Calculated properties

tetragonal Tl$_{2}$TiCl$_{5}$F [I4mm] | HSE | calculated least direct gap 3.03 eV | calculated band gap with spin-orbit coupling 2.76 eV | calculated least direct gap with spin-orbit coupling 3.03 eV
orthorhombic EuSO$_{4}$ [Pnma] | HSE | calculated least direct gap 4.19 eV